DFT results

Ge₂Si₂Ti₅W (100) (Cmmm, No. 65), film 3.5 angstroms in thickness by HSE06 => density of electronic states g(E) within roughly 0.2 eV on either side of the Fermi level 0.709 states/eV per atom
Au₄Mg₃Y₂ (101̄0) (P3̄m1, No. 164), film 8.2 angstroms in thickness by HSE06 (remark: doubtful: the cells may differ in a second way, such as a distortion that only some of them made, so their differences needn't come from the stated change) => density of electronic states g(E) within roughly 0.2 eV on either side of the Fermi level 0.479 states/eV per atom
Al₃NiSc₃Si₂ (101̄0) (P6̄2m, No. 189), film 11.3 angstroms in thickness by vdW-DF2 => density of electronic states g(E) within roughly 0.2 eV on either side of the Fermi level 0.378 states/eV per atom
AgCo₂Ni (100) (I4/mmm, No. 139), film 3.6 angstroms in thickness by PBEsol => density of electronic states g(E) within roughly 0.2 eV on either side of the Fermi level 1.181 states/eV per atom, spin polarisation near the Fermi level -72.45 %, largest on-site spin moment 1.875 μ_B
Ti4CO (I41md), (110) surface, 4.9 Å film by PBEsol => density of electronic states g(E) within roughly 0.2 eV on either side of the Fermi level 1.412 states/eV per atom
Ca₅LaN₄ (C2/m, No. 12) by HSE06 => density of electronic states g(E) within roughly 0.2 eV on either side of the Fermi level 0.128 states/eV per atom
C₂NiPu (010) (Amm2, No. 38), film 6.8 angstroms in thickness by HSE06 => density of electronic states g(E) within roughly 0.2 eV on either side of the Fermi level 0.199 states/eV per atom, spin polarisation near the Fermi level 10.86 %, largest on-site spin moment 4.634 μ_B
Al₃Nb₂Ni (101̄0) (P6₃/mmc, No. 194), film 13.3 angstroms in thickness by SOGGA => density of electronic states g(E) within roughly 0.2 eV on either side of the Fermi level 0.578 states/eV per atom
In₅Pt (100) (I4/mcm, No. 140), film 10.5 angstroms in thickness by HSE06 => density of electronic states g(E) within roughly 0.2 eV on either side of the Fermi level 0.393 states/eV per atom
MoTa₃ (P2₁/m, No. 11) by mBEEF => density of electronic states g(E) within roughly 0.2 eV on either side of the Fermi level 0.899 states/eV per atom
VPd3 (Pm-3m), (111) surface, 6.6 Å film by PBEsol (remark: doubtful: the cells may be in different spin or electronic states, so their differences needn't come from the stated change) => density of electronic states g(E) within roughly 0.2 eV on either side of the Fermi level 1.141 states/eV per atom, spin polarisation near the Fermi level 25.18 %, largest on-site spin moment 1.600 μ_B
FeLaSi₃ (100) (I4mm, No. 107), film 8.3 angstroms in thickness by HSE06 => density of electronic states g(E) within roughly 0.2 eV on either side of the Fermi level 0.368 states/eV per atom
Al₂CuNi (110) (P4/mmm, No. 123), film 6.1 angstroms in thickness by LDA (VWN) => density of electronic states g(E) within roughly 0.2 eV on either side of the Fermi level 0.434 states/eV per atom
Co₃Ta (100) (I4/mmm, No. 139), film 5.4 angstroms in thickness by PBEsol => density of electronic states g(E) within roughly 0.2 eV on either side of the Fermi level 1.345 states/eV per atom, spin polarisation near the Fermi level -58.18 %, largest on-site spin moment 1.496 μ_B
AlAu (010) (Pnma, No. 62), film 5.3 angstroms in thickness by r²SCAN => density of electronic states g(E) within roughly 0.2 eV on either side of the Fermi level 0.280 states/eV per atom
AgS₂ (001) (Pa3̄, No. 205), film 12.2 angstroms in thickness by HSE06 => density of electronic states g(E) within roughly 0.2 eV on either side of the Fermi level 0.408 states/eV per atom